formula & symmetry & case & theory & remark & result \\
\hline
BaSrLa2F10 & #139 & - & r2SCAN & doubtful: the cell and its end members may not have kept one structure & energy of mixing from BaLaF5 and SrLaF5 in the P4/mmm structure 3.338 meV/atom \\
Cr2NbMoN4 & P3m1 & C substituting for N (next to 3 Cr and 3 Nb), 1 in 16 & BEEF-vdW & - & density of states within about 0.4 eV of the Fermi level 0.554 states/eV per atom \\